Simulation summary

tetragonal TbSbTe (P4/nmm), neutral tellurium vacancy, Te-rich chemical potentials / r²SCAN+rVV10 / energy of formation: 2.32 eV
tetragonal LaBiOS2, neutral sulfur vacancy, S-rich chemical potentials / r²SCAN+D4 / energy of formation: 1.71 eV
orthorhombic Fe3Ir5 (Cmmm), neutral iron vacancy, Fe-rich chemical potentials / DFT-r2SCAN / energy of formation: 2.25 eV
cubic Laves phase ScCo2, neutral scandium vacancy, Sc-rich chemical potentials / DFT-r2SCAN / energy of formation: 2.30 eV
tetragonal HfZr4N4 (I4/m), neutral nitrogen vacancy, N-rich chemical potentials / DFT-r2SCAN / energy of formation: 3.83 eV
wurtzite MgTe (P63mc), neutral Mg vacancy, Mg-rich / r²SCAN+rVV10 / energy of formation: 4.48 eV
tetragonal Cu2BeSiTe4 (I-42m), neutral copper vacancy, Cu-rich chemical potentials / r²SCAN+rVV10 / energy of formation: -0.06 eV
orthorhombic LaO(O2) (Cmcm), neutral lanthanum vacancy, La-rich chemical potentials / DFT-r2SCAN / energy of formation: 12.73 eV
γ-Bi2Sn2O7, neutral oxygen vacancy, O-rich chemical potentials / DFT-r2SCAN / energy of formation: 3.29 eV
orthorhombic PbMn2F6 (Pnma), neutral manganese vacancy, Mn-rich chemical potentials / r²SCAN+U / energy of formation: 5.08 eV
rhombohedral TlNdTe2 (R-3m), neutral thallium vacancy, Tl-rich chemical potentials / r²SCAN+rVV10 / energy of formation: 0.79 eV
rhombohedral AgScSe2 (R3m), neutral silver vacancy, Ag-rich chemical potentials / DFT-r2SCAN / energy of formation: 0.44 eV